Calculations on Mg at a Σ = 19 (116)[1-10] symmetric tilt GB in body-centred cubic Mo (one solute per 0.61 nm² of GB, occupying the Mo site that is most compressed) with r²SCAN (remark: this method missed its lab check) yield a segregation energy relative to a substitutional site in bulk Mo (negative = favorable segregation) of -0.09 eV.